DFT results

Crystal & System & Theory & Result \\
\hline
gaseous GaHF2⁻ & doublet, anion of: difluorohydridogallium & ωB97X-D3(BJ) & zero-point energy 0.251 eV \\
gaseous CrOF2⁻ & quartet, anion of: difluorooxochromium & ωB97X-D3(BJ) & zero-point energy 0.165 eV \\
gaseous CFCl2I⁺ & doublet, cation of: dichlorofluoroiodomethane & ωB97X-D3(BJ) & zero-point energy 0.284 eV; harmonic wavenumber of the lowest-frequency vibration 137 cm⁻¹; maximum harmonic vibrational wavenumber 1211 cm⁻¹ \\
gaseous SiCl3(OtBu)⁺ & doublet, cation of: (tert-butoxy)trichlorosilane & ωB97X-D3(BJ) & zero-point energy 3.540 eV \\